First-principles data

Compound & Space group & Case & Theory & Remark & Result \\
\hline
Ti2O(PO4)2 & P-1 & (100) surface, ending in O over O & r2SCAN & - & E$_{surf}$ 0.70 J m-2 \\
Ni$_3$Pt$_5$ & P4/mmm, no. 123 & (001) face, terminated by Pt over Ni, Pt and Ni and, on the other side, terminated by Pt over Ni, Pt, Pt, Ni, Pt and Ni & r2SCAN & - & mean specific surface energy 1.79 J m-2; average of the principal surface stresses (mean of both faces, tension positive) 3.3 N/m \\
YbC2 & I4/mmm & (110) surface, ending in YbC2 over YbC2 & r2SCAN & - & change in distance of the outermost C atoms from the slab midplane on relaxation 0.07 Å; change in distance of the outermost Yb atoms from the slab midplane on relaxation -0.11 Å \\
Zr$_5$Ge$_{1.5}$Ga$_{1.5}$ & P6$_3$/mcm, no. 193 & chemically disordered alloy & r2SCAN & - & mixing energy -16.6 meV atom⁻¹; alloy interaction parameter -0.177 eV per shared site; net spin magnetic moment per atom 0.00 μB per atom; density 6.91 g/cc; relative volume deviation from Vegard's law -0.2 % \\
W$_7$MoSe$_{16}$ & P-6m2, no. 187 & Mo monovacancy, in the growth that favours it most & r2SCAN+rVV10 with HSE06 band edges & - & ΔE$_f$(q = -4) with the Fermi energy at the VBM 8.29 eV \\
Zn$_2$SnSiN$_4$ & Pmn2$_1$, no. 31 & Zn monovacancy & r2SCAN with HSE06 band edges & - & (−/2−) defect level above the top of the valence band 1.28 eV; (−/2−) defect level below the bottom of the conduction band 1.27 eV \\
Zr$_2$Co$_2$In & P4/mbm, no. 127 & dilute-limit La incorporation & r2SCAN & it replaces Zr & heat of solution ΔH$_{sol}$ at the solubility limit 1.86 eV; ΔV on adding the solute 10.9 Å³ per solute atom \\
Ag3NSeO3 & R3c & (11-20) surface, ending in Ag over O & r2SCAN & - & azimuthally averaged tensile surface stress 0.2 N/m \\
alpha-ZnP$_2$O$_6$ & - & (100) face, terminated by half a plane of Zn over O, from the bulk band edges & HSE06 & - & electron affinity 0.97 eV \\
CrNiAs$_2$ & Pnnm, no. 58 & (010) face, terminated by 2 As over Ni & r2SCAN & - & WF 4.99 eV \\
WNiP & P-62m, no. 189 & (10-10) face, terminated by W over P & r2SCAN & - & WF 4.37 eV \\
CdSiAsP & I212121 & Nb on Si's site, in the growth that favours it most & r2SCAN with HSE06 band edges & - & energy of defect formation with the Fermi level at the gap centre 2.14 eV \\
pre-perovskite PbTiO3 & I4/m & N on O's site, site 8h at 0.03 0.6 0 & r2SCAN with HSE06 band edges & - & unpaired-spin count for q = +1 0.00; unpaired-spin count for q = 0 1; unpaired-spin count for q = -1 0.00 \\
MnIr$_{0.25}$Pd$_{0.75}$ & P4/mmm, no. 123 & chemically disordered alloy & r2SCAN & - & mean abs. μ$_{spin}$ in Mn spheres 4.02 μB \\
Hf$_3$SnO$_8$ & P2, no. 3 & Hf monovacancy, site 1a at 0 0 0, in the growth that favours it most & r2SCAN with HSE06 band edges & - & energy of defect formation with the Fermi level at the gap centre 5.05 eV \\
Sr$_5$V$_3$O$_{12}$F & P6$_3$/m, no. 176 & La incorporated on the Sr sublattice, site 4f at 1/3 2/3 0.0 & r2SCAN with HSE06 band edges & further charges may be stable & zero-phonon line (ZPL) for hole capture at q = 0 4.68 eV; relaxation energy E$_{rel}$ (hole capture, initial charge 0) 0.45 eV; mean phonon energy E$_{ph}$ for capture of a hole by the 0 charge state 83 meV; lower bound to the Huang-Rhys S factor for hole capture at a centre in charge state 0 5.5; classical barrier for nonradiative hole capture in charge state 0 9.88 eV; photoluminescence peak energy for radiative recombination of a valence-band hole with the defect in charge state 0 4.23 eV \\
AgAuS$_4$ & P2/c, no. 13 & (010) face, terminated by Ag over 2 S, from the bulk band edges & HSE06 & - & ionization potential (IP) 5.33 eV \\
CaCr(PO4)2 & C2/m & (100) surface, ending in O over O & r2SCAN & - & E − E$_{VBM}$ of occupied surface states 0.21 eV; azimuthally averaged tensile surface stress 0.6 N/m \\
AgCu$_2$TaSe$_4$ & P-42m, no. 111 & (100) face, terminated by half a plane of Cu over 2 Se, from the bulk band edges & HSE06 & - & ionization potential (IP) 5.07 eV \\
YMgAlSe$_4$ & Imma, no. 74 & Mg on the Al site & r2SCAN+rVV10 with HSE06 band edges & - & unpaired-spin count for q = +2 1; unpaired-spin count for q = +1 0.00; unpaired-spin count for q = -1 0.00 \\
YBiO$_4$ & P2/c, no. 13 & native O interstitial, in equilibrium with the phases into which the crystal would decompose & r2SCAN with HSE06 band edges & - & energy of defect formation with the Fermi level at the gap centre 1.51 eV \\
orthorhombic Si$_2$N$_2$O & - & Ag hopping between interstitial positions, +1 charge state & r2SCAN & - & migration barrier height along [0 0 1] 0.66 eV \\
Ta$_2$PtSe$_7$ & C2/m, no. 12 & (20-1) face, terminated by Se (out of TaSe) over half a plane of Se, Ta, Se, half a plane of Se, Pt, Se, Se, Ta (out of TaSe) and Se & r2SCAN+rVV10 & - & WF 5.63 eV \\
Ga(NH$_3$)F$_3$ & Aem2, no. 39 & (120) face, terminated by half a plane of H$_4$F$_2$ over N, from the bulk band edges & HSE06 & - & electron affinity 2.55 eV \\
MgCu2-type BaPd$_2$ & - & (100) face, terminated by half a plane of Pd over Ba & r2SCAN & - & azimuthally averaged tensile surface stress 1.3 N/m \\
In$_3$GaO$_6$ & Ia-3, no. 206 & vacancy-mediated O self-diffusion, ion charge: -2, path: the easiest & r2SCAN on a learned potential's paths & - & migration barrier 0.86 eV \\
alpha-Zn$_2$V$_2$O$_7$ & - & Zn monovacancy, in the growth that favours it most & r2SCAN with HSE06 band edges & - & ΔE$_f$(q = +4) with the Fermi energy at the VBM 1.78 eV; ΔE$_f$(q = +3) with the Fermi energy at the VBM 1.48 eV; ΔE$_f$(q = +2) with the Fermi energy at the VBM 1.68 eV; ΔE$_f$(q = +1) with the Fermi energy at the VBM 2.05 eV; ΔE$_f$(q = -2) with the Fermi energy at the VBM 6.46 eV \\
Ag2SiO3 & P212121 & F on O's site, site 4a at 0.1 0.94 0.96 & HSE06 & further charges may be stable & (+/0) defect level above the top of the valence band 1.93 eV; (+/0) defect level below the bottom of the conduction band 0.09 eV \\
PtS & P4$_2$/m, no. 84 & Li interstitial & r2SCAN with HSE06 band edges & - & (+/0) defect level above the top of the valence band 1.21 eV; (+/0) defect level below the bottom of the conduction band 0.04 eV \\
IrF3 & R-3c & interstitial Li & r2SCAN with HSE06 band edges & further charges may be stable & zero-phonon line (ZPL) for hole capture at q = 0 2.14 eV; relaxation energy E$_{rel}$ (hole capture, initial charge 0) 0.51 eV; mean phonon energy E$_{ph}$ for capture of a hole by the 0 charge state 43 meV; lower bound to the Huang-Rhys S factor for hole capture at a centre in charge state 0 12.0; classical barrier for nonradiative hole capture in charge state 0 1.28 eV; photoluminescence peak energy for radiative recombination of a valence-band hole with the defect in charge state 0 1.62 eV \\
TaAs & I4$_1$md, no. 109 & (001) face, terminated by As over Ta & r2SCAN & - & WF 5.43 eV \\
BaMg3(CO3)4 & R32 & Ba on Mg's site & r2SCAN with HSE06 band edges & further charges may be stable & (+/0) defect level above the top of the valence band 1.36 eV; (+/0) defect level below the bottom of the conduction band 5.45 eV \\